First-principles data

r2SCAN run on Au6 Ga1 Sn1 Sr2 [Pmmn] finished: ω_p = 3.96 eV, root-mean-square Fermi velocity = 6.73 ×10⁵ m/s, product of resistivity and mean free path = 23.2 ×10⁻¹⁶ Ω m², minimum plasma frequency = 3.42 eV, maximum plasma frequency = 4.63 eV, ρλ along the most favorable axis = 18.7 ×10⁻¹⁶ Ω m²